Calculated properties

Hf-Nb-Zn compound HfNb3Zn (I4mm)
functional: r2SCAN meta-GGA
formation enthalpy: -0.07 eV/atom

hafnium oxide Hf2O (Pnnm)
functional: r2SCAN meta-GGA
formation enthalpy: -1.88 eV/atom

AlBO3 (C2/c)
functional: r2SCAN meta-GGA
formation enthalpy: -2.87 eV/atom

Zr4Mo (I4/m)
functional: DFT (PBEsol)
formation enthalpy: -0.03 eV/atom

magnesium zirconium aluminum boride MgZrAlB6 (Pbam)
functional: r2SCAN meta-GGA
formation enthalpy: -0.44 eV/atom

shandite Co3InSnS2
functional: r2SCAN meta-GGA
formation enthalpy: -0.33 eV/atom

Re3CO (P-3m1)
functional: r2SCAN meta-GGA
formation enthalpy: -0.45 eV/atom

titanium vanadium oxide TiV2O7 (P1)
functional: r²SCAN+U
formation enthalpy: -2.54 eV/atom